hexagonal MnFe in P-6m2, aluminum-on-iron substitution, 1 out of 18 by BEEF-vdW → ΔE_sub -0.3 eV
orthorhombic distrontium stannate in Cmce, bismuth-on-tin substitution, 1 out of 4 by r2SCAN+rVV10 → ΔE_sub 3.6 eV
Ti2Ag in I4/mmm, Ir substituting for Ti, 1 in 18 by DFT (LDA) (remark: doubtful: it includes the strain energy of another functional's geometry) → ΔE_sub -0.7 eV
Cr in Pm-3n, Ta substituting for Cr (14-fold site), 1 in 32 by DFT (PBEsol) → ΔE_sub 0.6 eV
monoclinic Cd2ZnTe3 in Cc, arsenic-on-tellurium substitution (site 2 of 3), 1 out of 18 by r2SCAN+SOC (remark: doubtful: it includes the strain energy of another functional's geometry) → ΔE_sub 1.4 eV
zinc-blende cadmium monosulfide in F-43m, tellurium-on-cadmium substitution, 1 out of 16 by PBEsol+D3(BJ) (remark: doubtful: it includes the strain energy of another functional's geometry) → ΔE_sub 2.8 eV
VCr2Mn in I4/mmm, Cd substituting for Mn, 1 in 8 by TM (remark: doubtful: it includes the strain energy of another functional's geometry) → ΔE_sub 3.0 eV
trigonal Nb10Ga6C in P-31m, silicon-on-gallium substitution, 1 out of 12 by hybrid DFT (HSE06) → ΔE_sub -1.1 eV
W3AlO8 in P-1, S substituting for O (site 2 of 8), 1 in 32 by DFT (PBEsol) → ΔE_sub 3.9 eV
hexagonal Mg2Mo3O8 in P6_3mc, zirconium-on-magnesium substitution (4-fold site), 1 out of 4 by DFT (PBEsol) (remark: doubtful: this method may have relaxed the cell to another structure than the given one) → ΔE_sub -0.2 eV
trigonal Ta2W2S7Te in P3m1, aluminum-on-tungsten substitution (next to 3 S and 3 Te), 1 out of 8 by HSE06+D3(BJ) (remark: doubtful: it includes the strain energy of another functional's geometry) → ΔE_sub 2.1 eV
tetragonal Sr5O4 in I4/m, calcium-on-strontium substitution (5-fold site), 1 out of 20 by DFT (PBEsol) → ΔE_sub -0.2 eV
triclinic TiVSn2Se8 in P1, iodine-on-selenium substitution (site 6 of 8), 1 out of 16 by HSE06+D3(BJ) (remark: doubtful: it includes the strain energy of another functional's geometry) → ΔE_sub -1.1 eV
Ta3V2N5 in P-6m2, O substituting for N (site 1 of 3), 1 in 20 by WC (remark: doubtful: it includes the strain energy of another functional's geometry) → ΔE_sub -0.7 eV
monoclinic Sc2Ir3Rh3B4 in P2/m, iron-on-rhodium substitution (site 1 of 3), 1 out of 6 by hybrid DFT (HSE06) (remark: doubtful: it includes the strain energy of another functional's geometry) → ΔE_sub 1.2 eV
tetragonal Y2IrPd3Ga4 in P-4m2, zinc-on-gallium substitution (site 2 of 3), 1 out of 12 by BLYP (remark: doubtful: it includes the strain energy of another functional's geometry) → ΔE_sub -0.1 eV